compound & symmetry & system & functional & remark & result \\
\hline
Sn$_{2}$Pb$_{2}$SSe$_{3}$ & Pmm2 & +1.5% uniaxial strain along [010], other dimensions held & PBEsol & - & softest optical mode frequency at q = 0 (negative if unstable) -98.38 1/cm \\
CuCs$_{5}$O$_{2}$Te & P4/mmm & - & r2SCAN & doubtful & reciprocal of the direction-averaged inverse hole effective mass 2.487 m0 \\
Zn$_{3}$CdS$_{4}$ & R3m & at 6 GPa & r2SCAN & - & cell volume per atom 19.5 Å^3/atom \\
HgCu$_{2}$GeS$_{2}$Te$_{2}$ & C2 & - & MACE-MPA-0 (machine-learned potential) & without LO-TO splitting & highest phonon wavenumber at q = 0 (without LO–TO splitting) 279 1/cm \\